DFT results

[DD-PBE0 on HSE06 geometries] Si, substitutional aluminum neighboring carbon at an interstitial site, charge 0, spin 1/2, about C2v symmetry, nucleus: Si with 3 Si at 2.33 to 2.34 Å and 1 Al at 2.35 Å, 3.51 Å from the atom with the most spin, mean of 2 alike (remark: the isotropic part lacks core polarization): isotropic hyperfine interaction with the ²⁹Si nucleus = -37.6 MHz, silicon-29 dipolar hyperfine coupling constant (A∥ − A_iso)/2 = -5.09 MHz
[PBEsol on HSE06 geometries] 4H-CSi (P6_3mc), nickel at an interstitial site, 4H polytype, charge +1, spin 1/2, about Cs symmetry, nucleus: Si with 4 C at 1.85 to 2.00 Å and 1 Ni at 2.26 Å, 2.26 Å from the atom with the most spin (remark: the isotropic part lacks core polarization): isotropic hyperfine interaction with the ²⁹Si nucleus = 0.47 MHz, silicon-29 dipolar hyperfine coupling constant (A∥ − A_iso)/2 = -4.71 MHz